First-principles data

Cl_O in amorphous In-Ga-Zn-O (In:Ga:Zn = 2:3:1), at an O site originally bonded to Ga at 1.84 Å, Ga at 1.85 Å, In at 2.16 Å
functional: DFT-HSE06
remark: a learned potential made the glass; not checked against measurements; one site in one model
reaction energy ΔE for V_O (charge 0) + ½Cl$_{2}$ → filled site (charge +1) with E$_{F}$ at the conduction band minimum (negative if favourable): -1.83 eV
reaction energy ΔE for V_O (charge +2) + ½Cl$_{2}$ → filled site (charge +1) with E$_{F}$ at the conduction band minimum (negative if favourable): -2.26 eV